First-principles data

Calculations on Rb$_2$MgCl$_4$ (I4/mmm) with r2SCAN+rVV10 yield a density of 2.84 g/cm³, an energy above competing phases of -3 meV/atom and a cohesive energy of 3.56 eV/atom.
Calculations on LuRu$_2$Si$_2$ (I4/mmm) with DFT (r2SCAN) yield a density of 8.92 g/cm³, an energy above competing phases of -116 meV/atom, a cohesive energy of 6.17 eV/atom and a states at Fermi level of 0.44 per eV per atom.